Simulation summary

crystal & case & functional & remark & energy change on ligand uptake [eV] \\
\hline
5-coordinate surface site on α-AlF3(01-12) & reaction Al(tfac)2* + F* + Htfac(g) → Al(tfac)3* + HF(g) (tfac = trifluoroacetylacetonate) at a top Al atom (originally bonded to 5 F), 1.92 nm² cell & RPBE//r2SCAN+rVV10 & not checked against measurements; a state may be metastable; crowded by its periodic images & 1.22 \\
fluorinated m-HfO2(-111), F areal density 18.3 × 10¹⁴ cm⁻² & reaction HfBr2* + F* + SiBr4(g) → HfBr3* + SiFBr3(g) at a top Hf atom (originally bonded to 6 F; already out on the surface, 6.3 Å from its lattice site), in a rebuilt form of the surface, 1.31 nm² cell & r2SCAN+rVV10 & not checked against measurements; the surface has many rebuilt forms, and lower ones may exist; the surface is metastable, as it has a lower form & -0.27 \\